First-principles data

## CdO (F-43m), (110) surface, 7.1 Å film
GGA-PBE results
electron affinity: 5.06 eV

## Sn2S3Se (Cm), sheet, 1 layer
DFT-LDA results
hole mass (harmonic mean over directions): 0.439 m_e

## Bi5SbTe6 (P3m1), neutral vacant Bi site (site 2 of 5), 36-atom cell
PBE+D3(BJ) results
mean outward shift of the defect site's first shell of neighbours: 0.003 Å
largest shift of a host atom: 0.238 Å

## HfSTe (P3m1), sheet, 4 layers
PBE+D3(BJ) results
remark: doubtful
work function: 4.64 eV

## Ge4SSeTe2 (Cm), (010) slab, 10.0 Å film
GGA-PBE results
calculated smallest direct gap: 0.799 eV

## tetragonal GeS2 (I-42d), (110) slab, 9.8 Å film
GGA-PBEsol results
ionization potential: 6.62 eV

## GaSc3O6 (R-3), neutral vacant O site, 40-atom cell, from the pure elements
r2SCAN meta-GGA results
formation energy: 6.07 eV

## RbCd4As3 (R-3m), Se substituting for As (8-fold site), 1 in 12
GGA-PBEsol results
substitution energy: -0.34 eV

## TaW (Cmmm), (100) slab, 11.2 Å film
PET-OMat-S (machine-learned potential) results
surface energy: 3.29 J/m²

## Fe2AsCl (P4mm), sheet, 4 layers
rev-vdW-DF2 results
net magnetic moment: 1.15 μB per atom

## In3Se2S (Cm)
r2SCAN+D3(BJ) results
mean spacing of the layers: 8.346 Å

## PtCu2 (P21/m), (010) slab, 4.0 Å film
r2SCAN meta-GGA results
work function: 4.78 eV

## Ru2Pt2NiAl5 (P4mm)
GGA-PBE results
formation energy: -0.79 eV per atom

## PdNiGe (Pmn21), (100) surface, 7.8 Å film
GGA-PBE results
remark: doubtful: it includes the strain energy of another functional's geometry
surface energy: 1.15 J/m²

## Cd3SeTe2 (C2), neutral vacant Se site, 24-atom cell
r2SCAN meta-GGA results
remark: doubtful: the average over energy may be far from the value at the Fermi level itself, and can even change the other way
density of states within about 0.4 eV of the Fermi level: 0.003 states/eV per atom

## C3Si3N8 (Pm)
SevenNet-l3i5 (machine-learned potential) results
formation energy: 0.02 eV per atom

## beta-Mn2V2O7, (110) slab, 10.2 Å film
PBE+U results
electron affinity: 4.32 eV
measured: Mn2V2O7 (phase not stated): electron affinity = 3.9 eV (intrinsically n-doped film, UPS and optical gap)

## ε-FeSi (P213), (001) slab, 4.4 Å film
GGA-PBEsol results
net magnetic moment: 0.74 μB per atom

## RuCuAl4 (I422)
rev-vdW-DF2 results
remark: doubtful: it includes the strain energy of another functional's geometry
formation energy: -0.32 eV per atom

## Zn5Se2Te3 (R3m)
PET-MAD-S 1.6 (machine-learned potential) results
formation energy: -0.68 eV per atom

## Mo2Se2STe, sheet
PBE0@PBE results
remark: doubtful
ionization potential: 5.46 eV

## NbWCN (Pmm2), neutral C vacancy, 32-atom cell, from the pure elements
r2SCAN+SOC results
remark: doubtful: it includes the strain energy of another functional's geometry
formation energy: 3.05 eV

## MnFe2Ni3 (P2/m), (001) slab, 12.2 Å film
GGA-PBEsol results
net magnetic moment: 1.62 μB per atom

## CuPt-type Ga2AsSb, Al-for-Ga substitution (next to 3 As and 1 Sb), 1 in 14
GGA-PBE results
density of states within about 0.4 eV of the Fermi level: 0.036 states/eV per atom